First-principles data

1. quartz (silica) [P3_221, #154], (Mg_Si–Na_i) defect complex, charge 0, spin 1/2, about C1 symmetry, nucleus: Mg with 4 O at 1.82 to 1.97 Å, part of the defect, 1.97 Å from the atom with the most spin: DD-PBE0 on HSE06 geometries net spin on the atom (in its Voronoi cell) -0.011 electrons
2. rutile TiO2 [P42/mnm], Ni on Ti's site, charge -1, spin 1/2, about C2h symmetry, nucleus: Ti with 6 O at 1.86 to 2.01 Å, 3.53 Å from the atom with the most spin, mean of 4 alike: DFT-HSE06 net spin on the atom (in its Voronoi cell) 0.010 electrons, net d spin on the atom (in its PAW sphere) 0.011 electrons
3. monoclinic hafnium oxide [P2_1/c, #14], (La_Hf–Nb_Hf) defect complex, charge -1, spin 1/2, about C1 symmetry, nucleus: La with 7 O at 2.25 to 2.44 Å, part of the defect, 3.34 Å from the atom with the most spin: PBEsol on HSE06 geometries net spin on the atom (in its Voronoi cell) 0.003 electrons
4. germanium (Ge), (Ga_Ge–V_Ge) defect complex, at the measured lattice, charge 0, spin 1/2, about Cs symmetry, nucleus: Ge with 3 Ge at 2.47 to 2.48 Å, with the most spin: r²SCAN on HSE06 geometries (remark: sensitive to the k-mesh) net spin on the atom (in its Voronoi cell) 0.358 electrons